First-principles data

transition-state theory on optB88-vdW//r²SCAN+rVV10 gives the reaction [C5H6O2]H* + Hf(OtBu)4 → [C5H6O2]Hf(OtBu)3* + tBuOH (Hf(OtBu)4 = tetrakis(tert-butoxo)hafnium) at a full inhibitor layer of acetylacetone (enol) (bound by Hacac → C5H7O2* + ½ H2; 2.5 per nm²) on bare Ru(0001) (1.57 nm² cell, gas at 10 Pa) (remark: not checked against measurements; with estimated vibrations) a base-10 logarithm of the product desorption rate constant in s⁻¹ at 250 °C of 6.9 and a log10 γ (γ = reaction probability per collision) at 250 °C of -4.6.
ωB97M-V//r²SCAN+rVV10 gives Mo(CO)6 adsorbed on aminated monoclinic HfO2(001), with 3.8 bridging NH2 and 3.8 bridging OH per nm² (1.06 nm² cell) (remark: not checked against measurements; the slab has a lower form) a non-dissociative adsorption energy (negative if bound) of -0.70 eV.
transition-state theory on rev-vdW-DF2//r²SCAN+rVV10 gives the reaction LaCp3 → La(C5H5)2* + C5H5* (LaCp3 = tris(cyclopentadienyl)lanthanum) at a full inhibitor layer of butanethiol (bound by BuSH → C4H9S* + ½ H2; 5.6 per nm²), less one molecule per cell, on clean TiN(100) surface (1.78 nm² cell, gas at 10 Pa) (remark: not checked against measurements; from a constrained structure, not a true saddle; the final products' energy is unknown; the reference layer relaxed to a lower form; with estimated vibrations) a common logarithm of the net per-site reaction rate in s⁻¹ at 150 °C, competition from other reactions ignored of -62.5, a common logarithm of the net per-site reaction rate in s⁻¹ at 250 °C, competition from other reactions ignored of -50.8 and a common logarithm of the net per-site reaction rate in s⁻¹ at 350 °C, competition from other reactions ignored of -42.8.
rev-vdW-DF2//r²SCAN+rVV10 gives the reaction O-[C3H9Si]* + ZrCp(NMe2)3 → O-Zr(C5H5)(NMe2)2* + [C3H9Si]NMe2 (ZrCp(NMe2)3 = (cyclopentadienyl)tris(dimethylamido)zirconium) at a full inhibitor layer of (dimethylamino)trimethylsilane (bound by SiMe3(NMe2) + H* → SiC3H9* + C2H7N; 2.8 per nm²), less one molecule per cell, on a-SiO2 with a surface OH coverage of 4.1 per nm² (1.45 nm² cell) (remark: not checked against measurements; a spectator ligand has slipped on or left its metal; one patch of a glass that a learned potential made; the slab has a lower form) a reaction energy to the adsorbed products, relative to the separated reactants of 0.41 eV.